Computed values

Within HISS + one-dimensional multiphonon theory with HSE06 coupling, the Mg-Zn pair (Mg_Zn–Zn_Ga) in GaInO₄Zn (No. 10) (cation-ordered structure, total magnetic moment 1 μB for q = 0 and 0 μB for q = -1) (remark: other routes probably dominate; such values missed their lab check badly, and real capture can be far faster) is found to have a direct multiphonon capture cross-section at 300 K (electron capture at charge 0) of 8.8e-23 cm².
Mg on Hf's site next to a vacancy of O in monoclinic HfO2 (P21/c) (on the O site with 3 Hf neighbours at a mean 2.08 Å, net spin 1 μB at charge +1 and 0 μB at charge 0) was studied in r²SCAN + one-dimensional multiphonon theory with HSE06 coupling (remark: one charge is never the lowest (negative U); the host also self-traps holes; from an extrapolated curve; such values missed their lab check badly, and real capture can be far faster), where its direct multiphonon capture cross-section at 300 K (hole capture at charge 0) equals 8.9e-18 cm².